DFT results

Formula & Space group & Case & Theory & Remark & Result \\
\hline
TiCsO$_{6}$I & P312 & (11-20) surface plane, 10.4 Å film & vdW-DF2 & doubtful: it includes the strain energy of another functional's geometry & surface formation energy 0.53 J/m2 \\
Pt$_{7}$Rh$_{2}$La$_{3}$ & C2/m & - & r2SCAN+rVV10 & - & electronic DOS in a window of about ±0.4 eV centered on the Fermi energy 0.685 states/eV per atom \\